Within ωB97M-V//ωB97X-D3(BJ), gaseous Cr(CO)2⁻ (quartet, anion of: dicarbonylchromium) (remark: the sextet is spin-contaminated, so the true gap may differ much; a ground state's spin is unsure; spin-contaminated) is found to have an electronic energy of the sextet relative to the quartet of 0.07 eV.
Within harmonic transition-state theory on optB88-vdW//rev-vdW-DF2, SiI$_3$OC(CH$_3$)(CHC(CH$_3$)(O))* → acac* + SiI$_3$* on Ni/Si-terminated NiSi(111) (acac: acetylacetonate) (remark: the same calculation in rev-vdW-DF2 missed its lab check on barriers; only an estimate, as no saddle converged) is found to have a log10 of the backward rate constant in s⁻¹ (300 °C, per site at unit coverages) of -1.3 and a log10 of the reaction probability per collision from the gas (300 °C) of 0.0.
Within ωB97M-V/SMD//B3LYP-D4, the first transition state in the aqueous cleavage of the Si-N bond of Si(OH)-NH at a corner of the cage Si4(NH)6, whose other corners bear H (a cluster model of silicon nitride) by OH⁻ (3 further explicit waters, etchant at 1 mol/L, associative path; at this point: Si-O forms and H transfer) is found to have a Si-N Wiberg bond order (bond to the leaving group) of 0.70, an intrinsic atomic orbital charge on the central Si of 1.74 e, an intrinsic atomic orbital charge on the leaving N of -1.17 e and a Si-O Wiberg bond order (forming bond) of 0.20.
Within RPBE//r²SCAN+rVV10, the reaction La* + 3 Cl* → La vacancy + LaCl3(g) at a top La atom (originally bonded to 8 Cl) on LaCl3(10-10) (1.96 nm² cell) (remark: not checked against measurements) is found to have a desorption energy of the etch product of 2.21 eV.
Within ωB97M-V//ωB97X-D3(BJ), the gas-phase ion-pair formation e⁻ + SiH3(CH2SiMe3) → SiH2(CH2SiMe3)⁺ (rearranged) + H⁻ + e⁻ (remark: not checked against measurements) is found to have a thermochemical threshold energy at 0 K of 9.15 eV.
zinc- and hafnium-codoped wurtzite GaN, with 4.17% and 4.17% of cation sites occupied, respectively (σ = 0, single SQS configuration, Ga$_{44}$Zn$_2$Hf$_2$N$_{48}$) was studied in DFT-LDA (remark: the same calculation in r2SCAN+rVV10 missed its lab check), where its optical permittivity perpendicular to c equals 5.80 and its optical permittivity along c equals 6.01.
Within rev-vdW-DF2, CH$_3$* on Ru(10$\bar{1}$5) (remark: this method missed its lab check) is found to have an adsorption energy (negative if bound) of -2.63 eV and a formation energy (against CH4(g) and H2(g)) of -0.17 eV.
Within LC-ωPBE-D3(BJ)/SMD//B3LYP-D4 with no outer waters, the aqueous equilibrium [Zr(H2O)8]⁴⁺ + Cl⁻ ⇌ [ZrCl(H2O)7]³⁺ + H2O (remark: the same calculation in ωB97M-V/SMD missed its lab check; the method's mean absolute error on like measurements is 8.8 log units) is found to have a log10 of the binding constant at 25 °C of 7.9.
free-standing h-BN monolayer with one B vacancy, the 3 atoms bordering it swapped for O, plus one Re adatom was studied in RPBE on r²SCAN+rVV10 geometries (remark: the same calculation in r2SCAN+rVV10 missed its lab check; the top is a crossing of two electronic states; a second code binds it more weakly), where its energy relative to the free atom (at the transition state for passing through) equals 2.13 eV.
An O atom (neighbours Zn at 1.94 Å (which has 4 O), Zn at 1.95 Å (4 O), Zn at 1.97 Å (3 O), Zn at 2.01 Å (3 O); 2.65 Å from the defect) at an O vacancy (charge 0; the missing O was bonded to 4 Zn; nearest metals Zn at 1.5 Å, Zn at 1.8 Å, Zn at 2.0 Å, Zn at 2.4 Å and Zn at 3.2 Å) in amorphous InZnO_x (In/Zn = 1/5) was studied in HSE06 on r²SCAN geometries (remark: such values missed their lab check; a learned potential made the glass), where its quadrupole coupling C_Q of ¹⁷O equals 2.21 MHz and its field-gradient asymmetry η equals 0.76.
Within r2SCAN meta-GGA, Zr5Pd9P7 [Amm2] (r2SCAN structure, axes a < c < b) is found to have a ballistic conductance per area (across the (111) plane) of 0.149 ×10¹⁵ S/m².
the ligand redistribution GaF$_3$(g) + Al(CH$_3$)$_2$Cl(g) → GaClF$_2$(g) + Al(CH$_3$)$_2$F(g) was studied in ωB97X-D3(BJ), where its reaction entropy at 298 K and 1 bar equals 11.4 J/(mol K) and its zero-point contribution to the reaction enthalpy equals 0.0 kJ/mol.
Within HSE06 on r²SCAN geometries, a Zn atom (neighbours O at 1.90, 1.96, 1.98 and 2.05 Å; nearest metal Zn at 2.84 Å; 4.66 Å from the defect) at interstitial H (charge 0; as H on metal; nearest metals Zn at 1.6 Å, In at 2.2 Å, Ga at 2.5 Å, Ga at 3.1 Å and Ga at 3.2 Å) in a-In–Ga–Zn–O with cation ratio In:Ga:Zn = 1:3:2 (remark: a learned potential made the glass; the structure isn't a minimum in HSE06; the isotropic part lacks core polarization; this form is never the stable one in HSE06) is found to have an isotropic ⁶⁷Zn hyperfine coupling of -15.5 MHz, a principal ⁶⁷Zn hyperfine value (smallest in size) of -11.0 MHz, a principal ⁶⁷Zn hyperfine value (middle in size) of -15.7 MHz and a principal ⁶⁷Zn hyperfine value (largest in size) of -19.8 MHz.
CuAl [C2/m] (0.2 at.% excess Al, cell with β = 125°) was studied in r²SCAN + transition-state theory with r²SCAN vibrations (remark: this method missed its lab check on diffusion in compounds; leaves out a mechanism that could be faster; a lower path may exist), where its Arrhenius activation energy at 300 °C of the net-transport (not tracer) diffusivity of Al (along c) equals 1.91 eV, its log10 of the net-transport (not tracer) diffusivity of Al in cm²/s at 100 °C (along c) equals -26.5, its log10 of the net-transport (not tracer) diffusivity of Al in cm²/s at 300 °C (along c) equals -17.8, its log10 of the net-transport (not tracer) diffusivity of Al in cm²/s at 400 °C (along c) equals -15.3, its prefactor of the net-transport (not tracer) diffusivity of Al (along c) equals 0.1 cm²/s and its activation volume of the net-transport (not tracer) diffusivity of Al (along c) equals -0.29 atomic volumes.
Within LAK on r²SCAN geometries, a Ga atom (bonded to 4 O at 1.81 to 1.87 Å) (the higher in coupling of 2 such) in a-In–Ga–Zn–O with cation ratio In:Ga:Zn = 1:1:4 (quenched, defect-free, sample ID 3) (remark: such values missed their lab check; a learned potential made the glass) is found to have a quadrupole coupling C_Q of ⁷¹Ga of -9.9 MHz.
Within transition-state theory on optB88-vdW//r²SCAN+rVV10, tricarbonyl(trimethylenemethane)ruthenium adsorbed on a full inhibitor layer of butylphosphonic acid (bound by BuPO3H2 + OH* → PC4H10O3* + H2O; 3.3 per nm²), less one molecule per cell, on amorphous HfO2 with 6.7 OH per nm² (1.19 nm² cell, gas at 10 Pa) (remark: not checked against measurements; one patch of a glass that a learned potential made; with estimated vibrations) is found to have a log10 of the equilibrium fractional coverage by the intact molecule, ignoring reactions (250 °C) of -3.8.